First-principles data

formula, symmetry, case, theory, remark, result
gas-phase reaction TiMe(NMe2)3 → Ti(NMe2)3 + Me, -, -, a collision-limit estimate on ωB97M-V//PBE0-D3(BJ), not checked against measurements, upper-limit estimate of log10(k∞ / s⁻¹) at T = 200 °C -11.0; upper-limit estimate of log10(k∞ / s⁻¹) at T = 300 °C -6.0; upper-limit estimate of log10(k∞ / s⁻¹) at T = 400 °C -2.4
reaction Ti(N(CH3)2)2Cl* + Al(CH3)3Cl* → Ti(N(CH3)2)2(CH3)Cl* + Al(CH3)2Cl* on Al-terminated Al3Ti(110), -, -, r²SCAN+rVV10//rev-vdW-DF2, this method puts whole depositions too far uphill; an adsorbate has partly split, reaction energy with each species adsorbed separately -0.22 eV
atomic Br adsorbed on amorphous HfO2 with 6.7 OH per nm², -, coverage 0.84 per nm², r²SCAN+rVV10, "the gap nearly closes, so it's sensitive to the cell and method; one small patch, and a learned potential made the glass", slab deformation energy 1.85 eV; interaction energy between the distorted adsorbate and distorted surface -2.99 eV; nonlocal dispersion contribution to the adsorption energy -0.20 eV; ΔZPVE upon adsorption 0.02 eV; ω_max of the adsorbate (harmonic) 169 cm-1
amorphous SiO2 with 4.1 Si-CH3 groups/nm², -, "HfCl4 adsorbed, surface cell area 1.45 nm²", ωB97M-V//r²SCAN+rVV10, not checked against measurements; one patch of a glass that a learned potential made; the slab may have a lower form, molecular ΔE_ads (negative for binding) -1.07 eV
InGaZnO4, P2/m, "Li on Zn's site next to Li on Zn's site, with its cations ordered, in its lowest form at each charge", DD-r²SCAN, the pair may not be bound; not checked against measurements, "lowest principal value of the elastic dipole tensor for q = -2, EF = E_VBM (positive = expansive) -12.0 eV; second-largest principal value of the elastic dipole tensor Pij at q = -2 with the Fermi level at the valence band edge (positive sign for expansion) -3.1 eV; most positive principal value of the elastic dipole tensor for charge state -2, Fermi level pinned at the VBM (positive for an expansive defect) -0.7 eV"
gaseous NiH(acac), -, name: (acetylacetonato)hydridonickel, binary-encounter-Bethe (BEB) theory on Hartree-Fock orbitals with an ωB97M-V threshold, not checked against measurements; its ionization threshold is unsure; Hartree-Fock's electronic state may differ from DFT's, peak electron-impact total ionization cross section (TICS) 16.0 Å²; electron energy at the peak of the ionisation cross section 88 eV
an O vacancy with added 2 H near the interface of amorphous Al2O3 on amorphous InGaZn4O7, -, 1.0 Å into the amorphous InGaZn4O7 from interface 1, r2SCAN, one site in one model; a lower structure may be missing; the passivant doesn't stay bonded at the defect; not checked against measurements, "ΔE of the passivation reaction with H2 molecules as reference, EF = midgap of a-InGaZn4O7 (ΔE < 0 exothermic) -2.04 eV"
H3O⁺-mediated Ga–As bond hydrolysis in GaCl2(H2O)–AsH2 (GaAs cluster model) in aqueous solution, -, "with 3 extra water molecules treated explicitly, 1 mol L⁻¹ etchant, via hydrolysis", LC-ωPBE-D3(BJ)/SMD//B3LYP-D4, "this method missed its lab check; the change with temperature is unreliable; the metal has fewer neighbors than in many solids, so may react far more easily than its film; the metal may hold too few waters; ωB97M-V's barriers on metals are below measured ones", log10 of the per-bond transition state theory rate in s⁻¹ at 80 °C in 1 M etchant 3.6; log10 of the per-bond transition state theory rate in s⁻¹ at 160 °C in 1 M etchant 3.4